Within DFT-HSE06, CuI2Br (110) (P2_1/m) (11.2 Å thick) (remark: doubtful: the run may have ended in a false, metastable or unconverged electronic or spin state) is found to have a calculated E_gap of 0.0 eV.

ZnFe (P4/mmm) was studied in DFT-HSE06, where its calculated E_gap equals 0.0 eV.

AlGa4AsSb4 (010) (Cm) (4.3 Å thick) was studied in DFT (LDA), where its calculated E_gap equals 1.2 eV.

Within HISS, Ni5Pt6Mn (P2/m) is found to have a calculated E_gap of 0.0 eV.

As measured, TaS3 (phase not stated) has an optical gap of 0.16 eV (charge density wave state, full gap 2Delta, optical conductivity). Within HSE06+D3(BJ), tantalum trisulfide (P2_1/m) is found to have a calculated E_gap of 0.5 eV.

A (101) thin film of manganese(II) nitride (~11 Å thick) was studied in HSE03 (remark: not the ground state), where its calculated E_gap equals 0.0 eV.

Within DFT-HSE06, AuCu2SbS4 (Fmm2) (remark: doubtful) is found to have a calculated E_gap of 0.3 eV.

Within DFT-HSE06, Ni5Pt (10-10) (P-3m1) (8.9 Å thick) is found to have a calculated E_gap of 0.0 eV.

Within DD-RSH-CAM, Sn2ZrBaO7 (C2) is found to have a calculated E_gap of 5.6 eV.

Within TM, SnHfS2 (R-3m) is found to have a calculated E_gap of 0.0 eV.

Within OFR2, ZnCd3S3Te (P3m1) is found to have a calculated E_gap of 0.0 eV.

SnGa2Co2 (P-3m1) was studied in DFT-HSE06, where its calculated E_gap equals 0.0 eV.

Within DFT-HSE06, europium dicarbide (I4/mmm) is found to have a calculated E_gap of 0.0 eV.

A nanosheet of MnCa2I6 (P-31m) (1-layer) was studied in DFT-HSE06, where its calculated E_gap equals 4.3 eV.

Experiment gives ZnO0.5S0.5 (alloy) a band gap of 2.6 eV (films by pulsed laser deposition and ALD). Zn2OS (I-42d) was studied in DFT-HSE06, where its calculated E_gap equals 2.5 eV.

Within HSE03, Sc3As2S (010) (Immm) (5.3 Å thick) is found to have a calculated E_gap of 0.0 eV.